DFT results

[DFT (r2SCAN)] monoclinic Zr2V4Sn3C3 (space group C2/c): states at the Fermi level per eV per atom of its element (Zr 4d) = 0.46, states at the Fermi level per eV per atom of its element (V 3d) = 1.15, states at the Fermi level per eV per atom of its element (Sn 5s) = 0.032, states at the Fermi level per eV per atom of its element (Sn 5p) = 0.19, states at the Fermi level per eV per atom of its element (C 2p) = 0.089
[DFT (r2SCAN)] triclinic KCO2N6 (space group P-1): electrons per atom (filled shells, K 3p) = 6.0, band centre from the valence band top (filled shells, K 3p) = -11.21 eV, electrons per atom (filled shells, C 2p) = 2.3, band centre from the valence band top (filled shells, C 2p) = -6.29 eV, electrons per atom (filled shells, O 2p) = 4.5, band centre from the valence band top (filled shells, O 2p) = -2.83 eV
[r²SCAN+U+rVV10 shifted to the HSE06 gap] KMoH2Br8 (space group P-1): refractive index at 589 nm (at 38° from b) = 1.16, refractive index at 589 nm (at 46° from a) = 1.62, refractive index at 589 nm (at 15° from c) = 2.57
[DFT (r2SCAN)] triclinic AgRu2(P2O7)2 (space group P-1): net magnetic moment = 0.1 μB per atom
[r²SCAN+rVV10] monoclinic BaSrNi (space group P21/m): elastic constant (C46) = 1.4 GPa
[r²SCAN+rVV10] monoclinic Sn5S2I6 (space group C2/m): band centre from the valence band top (filled shells, I 5p) = -2.19 eV
[DFT (r2SCAN)] tetragonal V2Pt9Au (space group P4/mmm): sizes of spin moments (with spin-orbit coupling, V) = 1.36 μB
[DFT (r2SCAN)] tetragonal Mg3Ir4Al (space group P4/mmm): interband ε2 (3 eV) = 9.3, interband ε2 (5 eV) = 6.1
[DFT (r2SCAN)] FeZn7 (space group Fm-3m): electrons per atom (filled shells, Fe 3d) = 7.0, band centre from the Fermi level (filled shells, Fe 3d) = -2.83 eV, electrons per atom (filled shells, Zn 3d) = 10, band centre from the Fermi level (filled shells, Zn 3d) = -8.05 eV
[DFT (r2SCAN)] LuCuAl (space group P-62m): electrons per atom (filled shells, Lu 5d) = 2.3, band centre from the Fermi level (filled shells, Lu 5d) = -2.35 eV, electrons per atom (filled shells, Lu 4f) = 14, band centre from the Fermi level (filled shells, Lu 4f) = -4.75 eV, electrons per atom (filled shells, Cu 3d) = 9.7, band centre from the Fermi level (filled shells, Cu 3d) = -3.57 eV
[r²SCAN+rVV10] monoclinic K2NpPuSe4 (space group P2/m): mean Bader charge (K) = 0.80 e, mean Bader charge (Np) = 1.81 e, mean Bader charge (Pu) = 1.73 e, mean Bader charge (Se) = -1.28 e
[r²SCAN+U+rVV10] monoclinic RbCoRhCl6 (space group C2): electron density of states mass = 14 m_e, effective density of conduction states at 300 K = 1.3e+21 per cm³, distance to the next conduction band of its spin = 0.01 eV, distance to the conduction bottom of the other spin = 0.00 eV, hole mass = 6.5 m_e, hole density of states mass = 4.6 m_e
[DFT (r2SCAN)] orthorhombic Y5As4S (space group Immm): field gradient Vzz (S) = 0.84 ×10²¹ V/m², field gradient's asymmetry (S) = 0.19, quadrupole coupling size (S) = 1.41 MHz, highest NQR line (S) = 0.708 MHz
[r²SCAN+rVV10] orthorhombic Na3Sr2YbSb2As (space group Amm2): volume = 29 Å³ per atom
[DFT (r2SCAN)] V2Mo3 (space group R-3m): states at the Fermi level per eV per atom of its element (V 3d) = 0.69, states at the Fermi level per eV per atom of its element (Mo 4d) = 0.32
[hybrid DFT (HSE06)] monoclinic Hg4GeS6 (space group Cc): theoretical least direct gap = 1.13 eV, theoretical band gap with spin-orbit coupling = 1.12 eV, theoretical least direct gap with spin-orbit coupling = 1.12 eV
[DFT (r2SCAN)] orthorhombic YVO2(SeO3)2 (space group Aem2): mean electron effective mass = 2.90 electron masses
[r²SCAN+SOC] AgCuO2 (space group P21/c): valence spin splitting = 0.00 meV, valence spin splitting coefficient α = 0.00 eV Å, conduction spin splitting = 0.00 meV, conduction spin splitting coefficient α = 0.00 eV Å
[DFT (r2SCAN)] monoclinic CuZn2AsO6 (space group C2/c): bulk over shear modulus = 3.01, longitudinal sound speed = 6.43 km/s, transverse sound speed = 3.08 km/s, mean sound speed = 3.47 km/s, Debye temperature = 472 K, minimum lattice thermal conductivity = 1.5 W/(m K)
[DFT (r2SCAN)] RhPtZn3Sn2 (space group P63/mmc): unscreened plasma energy of free electrons = 5.51 eV, least unscreened plasma energy over polarisations = 4.41 eV, lowest plasmon = 13.92 eV, plasmonic quality −ε1/ε2 at 633 nm = 0.15, sunlight absorbed by an opaque piece = 38 %, daylight through a 10 nm film = 31 %
[DFT (r2SCAN)] tetragonal BaCa3Mg4 (space group P4/mmm) (remark: metallic, and in good metals electrons carry most of the heat): bulk over shear modulus = 1.77, longitudinal sound speed = 4.27 km/s, transverse sound speed = 2.42 km/s, mean sound speed = 2.70 km/s, Debye temperature = 248 K, minimum lattice thermal conductivity = 0.48 W/(m K)
[DFT (r2SCAN)] monoclinic Pd4Cu2Ag3 (space group C2/m): colour CIELAB (L*) = 81, colour CIELAB (a*) = 1, colour CIELAB (b*) = 5, colour CIELAB (C*) = 5
[DFT (r2SCAN)] MgMnCu4In2 (space group P4/mmm): electrons per atom (filled shells, In 5p) = 3.2, band centre from the Fermi level (filled shells, In 5p) = -3.40 eV
[r²SCAN+rVV10 shifted to the HSE06 gap] triclinic C8H14N4O6P2 (space group P-1): refractive index at 589 nm (at 52° from b) = 1.57, refractive index at 589 nm (at 28° from c) = 1.79, refractive index at 589 nm (at 39° from a) = 1.89
[r²SCAN+rVV10] triclinic K2SrAsS4 (space group P1): electron density of states mass = 3.6 m_e, effective density of conduction states at 300 K = 1.7e+20 per cm³, distance to the next conduction band = 0.73 eV, hole mass = 3.7 m_e, hole density of states mass = 4.8 m_e, effective density of valence states at 300 K = 2.6e+20 per cm³
[DFT (r2SCAN)] orthorhombic PtInGa (space group Pnma): mean Bader basin volume (Pt) = 24.8 Å³, mean Bader basin volume (In) = 18.8 Å³, mean Bader basin volume (Ga) = 15.5 Å³
[DFT (r2SCAN)] tetragonal ZnGa3As4 (space group I-42m): elastic constant (C11) = 95.8 GPa, elastic constant (C12) = 56.0 GPa, elastic constant (C13) = 57.1 GPa, elastic constant (C33) = 94.5 GPa, elastic constant (C44) = 40.5 GPa, elastic constant (C66) = 37.4 GPa
[DFT (r2SCAN)] rhombohedral LaInPO (space group R-3m): mean electron effective mass = 1.70 electron masses
[r²SCAN+SOC] monoclinic Cd2PdBr8 (space group C2/m): r2SCAN gap with the coupling = 0.95 eV
[DFT (r2SCAN)] monoclinic Ca2Mg(BO3)2 (space group C2/m): mean Bader charge (Ca) = 1.62 e, mean Bader charge (Mg) = 1.77 e, mean Bader charge (B) = 2.40 e, mean Bader charge (O) = -1.64 e
[r²SCAN+rVV10] orthorhombic Na4BaCl6 (space group Cmcm): hole mass (along b) = 3.1 m_e, hole mass (along a) = 4.4 m_e, hole mass (along c) = 5.4 m_e
[hybrid DFT (HSE06)] triclinic C13H21NO2 (space group P-1): theoretical least direct gap = 5.51 eV, theoretical band gap with spin-orbit coupling = 5.51 eV